Q: What does TASK on r2SCAN geometries give for heavily doped Si (Fd-3m) with Tl substituting for 1.56% of the host atoms (7.7×10²⁰ cm⁻³) (periodic array of neutral dopants, at the undoped r2SCAN lattice, no spin-orbit coupling) (remark: not checked against measurements)?
A: The distance of the Fermi level below the top of the valence band when as many holes are added to the undoped host's rigid bands is 0.290 eV and the Fermi-level DOS of the undoped crystal in the rigid-band approximation (RBA) at the same hole density p is 4.2e+21 per eV per cm³.

Task: estimate the HSE06 on r2SCAN geometries result for 3C-SiC (F-43m) with Al on 3.12% of the Si sites (1.5×10²¹ cm⁻³) (periodic array of neutral dopants, at the undoped r2SCAN lattice, no spin-orbit coupling) (remark: not checked against measurements).
Answer: distance of E_F below the VB edge 0.149 eV and E_CBM − E_F 2.316 eV

Task: estimate the r2SCAN meta-GGA result for Si3Ge (P-4m2) doped with boron to 1.9×10²⁰ cm⁻³ (1.56% of the germanium sites) (ordered alloy, periodic array of neutral dopants, at the undoped r2SCAN lattice, no spin-orbit coupling) (remark: not checked against measurements).
Answer: distance of E_F below the VB edge 0.123 eV and E_CBM − E_F 0.676 eV

Q: What does TASK on r2SCAN geometries give for Si3Ge (P-4m2) doped with aluminum to 1.9×10²⁰ cm⁻³ (1.56% of the germanium sites) (ordered alloy, periodic array of neutral dopants, at the undoped r2SCAN lattice, no spin-orbit coupling) (remark: not checked against measurements)?
A: The distance of E_F below the VB edge is 0.129 eV and the E_CBM − E_F is 0.862 eV.